{"formula": "Li2AgBr3", "sg": "Imm2", "xc": "r²SCAN+rVV10", "hole effective mass along the a axis [mₑ]": 0.84, "hole effective mass along the c axis [mₑ]": 9.4}
{"formula": "orthorhombic CuCrZrS4", "sg": "Imma", "xc": "DFT (r2SCAN)", "average Bader volume per Cu atom [Å^3]": 13.9, "average Bader volume per Cr atom [Å^3]": 9.9, "average Bader volume per Zr atom [Å^3]": 12.2, "average Bader volume per S atom [Å^3]": 24.0}
{"formula": "tetragonal YRe4B4", "sg": "P42/nmc", "xc": "DFT (r2SCAN)", "400–700 nm absorption cross section per volume of a sphere in water in the small-particle limit [μm²/μm³]": 15, "700–1350 nm absorption cross section per volume of a sphere in water in the small-particle limit [μm²/μm³]": 4.8}
{"formula": "triclinic (N2)(AsF5)", "sg": "P1", "xc": "hybrid DFT (HSE06)", "calculated smallest valence-to-conduction band separation at the same k-point [eV]": 8.13, "calculated Eg^SOC [eV]": 7.93}